| Crystal | System | Method | Remark | Quadrupole coupling C_Q of ¹¹⁵In [MHz] | Field-gradient asymmetry η |
|---|---|---|---|---|---|
| amorphous InGaZnO4 (cooled at 270 K/ps) | In atom (bonded to 6 O; 3.47 Å from the defect) at interstitial H (charge +1; as a hydroxyl; nearest metals Ga at 2.3 Å, Zn at 2.5 Å, Zn at 2.7 Å, In at 2.8 Å and In at 3.5 Å) | r2SCAN meta-GGA | such values missed their lab check, which had only other elements; a learned potential made the glass; includes a lasting rearrangement of the glass | 202 | 0.44 |